## MgHg4Te5 (space group Cm), point defect Al_Hg (site 3 of 4), site fraction 1/12
r2SCAN meta-GGA results
a-axis lattice constant: 8.097 Å
b lattice parameter: 4.666 Å
lattice constant c: 18.76 Å
mean dopant–neighbour distance over the 4 closest atoms: 2.673 Å
per-atom volume change ΔV/V0: -0.355 %